DFT results

According to LAK on r2SCAN geometries, an O atom (bonded to 4 In; 2.75 Å from the defect) at an O vacancy holding one H (charge +1; as H on metal; the missing O was bonded to 4 In; nearest metals In at 1.9 Å, In at 2.1 Å, In at 2.4 Å, In at 2.6 Å and In at 3.3 Å) in amorphous ternary oxide containing indium and zinc in a mole ratio of 2 to 1 (remark: such values missed their lab check; a learned potential made the glass) has a quadrupole coupling C_Q of ¹⁷O of -2.18 MHz.

According to rev-vdW-DF2, SiH3SiH2SiH2 adsorbed on (112)-oriented, Si-terminated tetragonal MoSi2 after prior adsorption of 8.1 Cl atoms/nm² (simulation cell of 1.24 nm² in the surface plane) (remark: the surface itself rearranges; the layer rearranges into a higher form than its reference, and a lower one may exist; the layer has a lower arrangement that the search missed; may include a further rebuilding of the surface) has a net Bader charge on the adsorbate of 0.22 e, a work function change on adsorption of -0.30 eV and a highest harmonic wavenumber of the adsorbate of 2172 cm-1.

At the rev-vdW-DF2 level, a single Ge adatom on uncoated MgO(100) (remark: not checked against measurements) shows an adsorption energy from the free atom (negative if bound) of -1.564 eV.

At the r2SCAN+rVV10 on rev-vdW-DF2 geometries level, an ordered monolayer of the aminosilane C10H17NSi (O-H* + R-SiMe2(NMe2) → O-SiMe2R* + HNMe2, R = phenyl) on Si(111), with one OH on each top Si atom (molecules packed at 3.13 per nm², 2 to a cell) (remark: this kind of calculation missed its lab check; such changes were mostly too negative; includes a rearrangement of the surface) shows a change in work function on coating (the step in the vacuum level, with no band bending) of -0.26 eV.

At the TASK on r2SCAN geometries level, cubic BN (F-43m) with Mg on 6.25% of the B sites (5.3×10²¹ cm⁻³) (periodic array of neutral dopants, at the undoped r2SCAN lattice, no spin-orbit coupling) (remark: not checked against measurements) shows a Fermi level below the valence band edge (undoped host with as many holes in jellium) of 0.516 eV.

According to rev-vdW-DF2, F at a subsurface interstitial site of the Co/Si-terminated CoSi(100) surface (areal fluorine concentration 1.3 nm⁻², lowest-energy configuration with the atom in the first 2.15 Å below the surface) has a height of F above the clean surface's top atoms of -2.00 Å, a distance from F to the nearest Si of 1.81 Å, a distance from F to the nearest Co of 1.96 Å and a Bader charge of F of -0.88 e.

At the r2SCAN level, Mn on Ga's site next to S on N's site in wurtzite GaN [P63mc] (net spin 3 μB at charge +2 and 4 μB at charge +1) (remark: the pair isn't bound at some charges; from an extrapolated curve; such barriers missed their lab check, and real ones can be far lower) shows a classical capture barrier from the configuration-coordinate curves (electron capture at charge +2) of 1.09 eV.

According to RPBE//r2SCAN+rVV10, the reaction Al-O-H* + SiMe3(NMe2) → Al-O-SiMe3* + HNMe2 (next cycle's ligand exchange; following O-H* + AlMe3 → O-AlMe2* + CH4 and then O-AlMe2* + H2O → O-AlMe(OH)* + CH4 and then O-AlMe(OH)* + H2O → O-Al(OH)2* + CH4; the grafted Al is bonded to one O and one OH of the surface) on (101) surface of α-cristobalite SiO2 with 4.9 Q³ silanols per nm² (periodic cell with a 1.63 nm² cross section) (remark: r2SCAN+rVV10 missed its lab check on barriers; a higher saddle may lie on the way; the barrier may be largely the molecule's release from another site; the saddle covers only a later part of the step; the saddle covers only part of the step; the starting surface has a lower form) has a reverse barrier (from the adsorbed products) of 1.48 eV.